inverse perovskite Ba<sub>3</sub>PbO [Pm-3m], (100)-oriented surface, outermost layer Ba<sub>2</sub>O, subsurface BaPb; r²SCAN+rVV10; E<sub>vac</sub> − E<sub>F</sub> 2.62 eV
Ta<sub>2</sub>As [Pnnm], (100)-oriented surface, outermost layer 2 As, subsurface TaAs; DFT (r2SCAN); E<sub>vac</sub> − E<sub>F</sub> 4.52 eV